Calculated properties

PET-OMat-S (machine-learned potential) predicts that Hf2Pb in I4/mcm, tetragonal has an average volume per atom of 23.4 Å³/atom.